DFT-HSE06 predicts that Li substituting for Zn in Ag2ZnI4 (Pmn21) (1 in 4) (remark: doubtful: a missing or small moment may come from starting with too little spin, or none) has a calculated largest eigenvalue gap in the neighborhood of the Fermi level of 3.228 eV and a calculated energy gap between occupied and unoccupied states of 0.000 eV.
HSE12s gives a sheet of ZrSnS4 (Pmn21) (1 layer) an ionization energy of 7.37 eV.
DFT-PBEsol gives cobalt substituting for nickel (site 2 of 3) in Fe7PtNi6 (P4/mmm, No. 123) (16.7% Co substitution) an a-axis length of 2.535 Å, a lattice parameter c of 24.45 Å, a ⟨d_NN⟩ (dopant site, 12-fold coordination) of 2.485 Å and a change in average atomic volume of -0.011 %.
OFR2 predicts that titanium substituting for chromium (site 2 of 2) in chromium aluminium carbide (R3m, No. 160) (site fraction 1/14) has a substitutional energy of -1.21 eV.